| crystal | space group | method | remark | energy of formation [eV/atom] |
|---|---|---|---|---|
| monoclinic Mg2Zn2SeTe3 | Cm, no. 8 | r2SCAN+D3(BJ)-ATM | doubtful: it includes the strain energy of another functional's geometry | -0.85 |
| hexagonal intermetallic Sr2Ag8ZnHg | P-6m2, no. 187 | DFT-HSE06 | - | -0.20 |